compound & space group & case & theory & outward relaxation perpendicular to the vicinal surface relative to the bulk-terminated position [angstrom] & average bond length change relative to bulk [%] & centroid of the occupied d-projected DOS with respect to E$_F$ [eV] \\
\hline
platinum (Pt) & Fm$\bar{3}$m & kink in the A-type step on the (111) surface, for the platinum atom having 8 neighbors in a 3.32 Å radius, on the unreconstructed high-index (9 7 13) face with one kink every 6.9 Å and 9.3 Å wide terraces & GGA-PBEsol & -0.12 & -1.2 & -2.71 \\